Simulation summary

[r2SCAN on HSE06 geometries] β-Ga2O3, Be_Ga–C_O pair, charge 0, spin 1/2, on the Ga site with 4 O at a mean 1.84 Å and the O site with 3 Ga at a mean 1.87 Å, about C1 symmetry, nucleus: Be with 3 O at 1.61 to 1.67 Å, part of the defect, 2.35 Å from the atom with the most spin (remark: this charge is never the stable one): isotropic ⁹Be hyperfine coupling a = -1.27 MHz, axial ⁹Be hyperfine coupling b (A∥ = a + 2b) = -1.64 MHz, quadrupole coupling eQVzz/h of ⁹Be = 1.61 MHz, net spin on the atom (in its Voronoi cell) = 0.066 electrons
[PBEsol on HSE06 geometries] C (Fd-3m), Be_C–Sn_C pair, charge -1, spin 1/2, about C3v symmetry, nucleus: Be with 6 C at 1.62 to 2.06 Å and 1 Sn at 1.96 Å, part of the defect and with the most spin: isotropic ⁹Be hyperfine coupling a = -34.1 MHz, axial ⁹Be hyperfine coupling b (A∥ = a + 2b) = -3.85 MHz, quadrupole coupling eQVzz/h of ⁹Be = 1.65 MHz, net spin on the atom (in its Voronoi cell) = 0.198 electrons
[DD-PBE0 on HSE06 geometries] h-BN (P63/mmc), Be_B–N_B pair, at the measured lattice, charge 0, spin 1/2, about Cs symmetry, nucleus: Be with 3 N at 1.53 to 1.59 Å, part of the defect, 2.55 Å from the atom with the most spin: isotropic ⁹Be hyperfine coupling a = 1.11 MHz, axial ⁹Be hyperfine coupling b (A∥ = a + 2b) = -0.51 MHz, quadrupole coupling eQVzz/h of ⁹Be = 2.33 MHz, net spin on the atom (in its Voronoi cell) = 0.010 electrons
[PBEsol on HSE06 geometries] monoclinic HfO2 (P21/c), Be on Hf's site, charge -1, spin 1/2, about C1 symmetry, nucleus: Be with 3 O at 1.53 to 1.57 Å and 1 Hf at 2.59 Å, part of the defect, 3.21 Å from the atom with the most spin (remark: this charge is never the stable one): isotropic ⁹Be hyperfine coupling a = 0.07 MHz, axial ⁹Be hyperfine coupling b (A∥ = a + 2b) = -0.21 MHz, quadrupole coupling eQVzz/h of ⁹Be = 1.95 MHz, net spin on the atom (in its Voronoi cell) = 0.000 electrons
[r2SCAN on HSE06 geometries] α-GaN, Be_Ga–Ca_Ga pair, charge -1, spin 1/2, about C1 symmetry, nucleus: Be with 4 N at 1.79 to 1.81 Å, part of the defect, 1.8 Å from the atom with the most spin: isotropic ⁹Be hyperfine coupling a = 5.07 MHz, axial ⁹Be hyperfine coupling b (A∥ = a + 2b) = -0.91 MHz, quadrupole coupling eQVzz/h of ⁹Be = 0.33 MHz, net spin on the atom (in its Voronoi cell) = -0.009 electrons